Simulation summary

[strained cells' stresses (r²SCAN+rVV10)] MgCdSb4 [C2]: longitudinal elastic constant cl (input to AMSET) = 56 GPa
[strained cells' stresses (r²SCAN)] Co3RhSn3Ge3Te6 [R3]: longitudinal elastic constant cl (input to AMSET) = 164 GPa
[strained cells' stresses (r²SCAN+U)] KTl3Cu4O4 [#5], temperature: 300, bands: hse06, carriers: holes, doping: 19: longitudinal elastic constant cl (input to AMSET) = 42 GPa
[strained cells' stresses (r²SCAN+rVV10)] HgZn3Sb8 [#4], temperature: 600, bands: hse06, carriers: holes, doping: 19: longitudinal elastic constant cl (input to AMSET) = 75 GPa
[strained cells' stresses (r²SCAN+rVV10)] BiGeTe3 [#36], temperature: 900, bands: hse06, carriers: holes, doping: 19: longitudinal elastic constant cl (input to AMSET) = 40 GPa
[strained cells' stresses (r²SCAN+U)] copper(I) borate [#167], temperature: 600, bands: hse06, carriers: holes, doping: 19: longitudinal elastic constant cl (input to AMSET) = 120 GPa
[strained cells' stresses (r²SCAN)] AgGaTe2 [Pna21], temperature: 900, bands: hse06, carriers: electrons, doping: 19: longitudinal elastic constant cl (input to AMSET) = 69 GPa
[strained cells' stresses (r²SCAN+rVV10)] Tl3AlSi2Te6 [#163], temperature: 600, bands: hse06, carriers: electrons, doping: 19: longitudinal elastic constant cl (input to AMSET) = 49 GPa